Calculated properties

Hf3TaRh2 (space group P4/mmm) by DFT (r2SCAN) => average Bader volume per Hf atom 14.4 Å³, average Bader volume per Ta atom 22.4 Å³, average Bader volume per Rh atom 21.3 Å³
F₆Fr₂Gd (space group P6̄2m) by DFT (r2SCAN) => ε_1 at 633 nm 1.9, imaginary part of the dielectric constant at a wavelength of 633 nm 0.11
Li₆O₇Rh₂ (space group P1̄) by DFT (r2SCAN) => magnetic moment 0.13 Bohr magnetons per atom
beta-lithium vanadyl phosphate by r²SCAN+U => bulk elastic modulus 110 GPa